Calculated properties

## interstitial O near the interface of SiO2 with GaN of either polarity, 6.2 Å into the amorphous SiO2 from interface 1, the Ga face, (0001), of GaN against SiO2, bonded to 1 O + 1 Si at charge +1, bonded to 1 Ga + 1 Si at charge -2
HSE06 results
remark: one site in one model; its depth differs with its charge; this method missed its lab check
vertical charge transition level above the GaN VBM (charge -1 → -2): 4.01 eV
ionic relaxation energy in charge state -2 after a vertical transition from charge state -1: 1.38 eV
vertical charge transition level above the GaN VBM (charge -2 → -1): 1.55 eV
ionic relaxation energy in charge state -1 after a vertical transition from charge state -2: 1.08 eV
ΔQ between the relaxed geometries of charge states -1 and -2: 2.2 amu^½ Å

## V_Ga near the interface of Al2SiO5 with the (0001) face of GaN, 1.5 Å into the GaN from interface 2 (N-face (000-1) GaN against Al2SiO5), site bonded to 4 N
HSE06 results
remark: one site in one model; the defect moves or rebonds away from this site; this method missed its lab check; includes rebonding
vertical charge transition level above the GaN VBM (charge +2 → +1): 3.11 eV
ionic relaxation energy in charge state +1 after a vertical transition from charge state +2: 1.26 eV
vertical charge transition level above the GaN VBM (charge +1 → +2): 0.36 eV
ionic relaxation energy in charge state +2 after a vertical transition from charge state +1: 1.48 eV
ΔQ between the relaxed geometries of charge states +2 and +1: 14.3 amu^½ Å